{"formula": "GeTeSe", "sg": "Immm", "xc": "r²SCAN+rVV10", "Fermi-level DOS projected onto Ge 4s orbitals (per eV per Ge atom)": 0.077, "Fermi-level DOS projected onto Ge 4p orbitals (per eV per Ge atom)": 0.031, "Fermi-level DOS projected onto Te 5s orbitals (per eV per Te atom)": 0.002, "Fermi-level DOS projected onto Te 5p orbitals (per eV per Te atom)": 0.47, "Fermi-level DOS projected onto Se 4p orbitals (per eV per Se atom)": 0.079}
{"formula": "Cs2AmO2F4", "sg": "C2/m", "xc": "HSE06", "calculated min. direct gap [eV]": 3.74}